Calculations on Ag2ZnGeTe4 (space group I-4) with r2SCAN with spin-orbit coupling yield an inversion energy by r2SCAN (negative if inverted) of 0.26 eV.

With r2SCAN with spin-orbit coupling, we obtain for BiInTe (space group Pnma, no. 62) an inversion energy by r2SCAN (negative if inverted) of 0.31 eV.

Calculations on InGa3Sb4 (space group P-43m, no. 215) with r2SCAN with spin-orbit coupling yield an inversion energy by r2SCAN (negative if inverted) of -0.03 eV.

Calculations on Hg2Cd2ZnSe5 (space group I-4m2) with r2SCAN with spin-orbit coupling yield an inversion energy by r2SCAN (negative if inverted) of 0.31 eV.